{"formula": "RbBeVO4", "sg": "F-43m, no. 216", "xc": "PBE0", "magnetic moment per atom [Bohr magnetons per atom]": 0.00}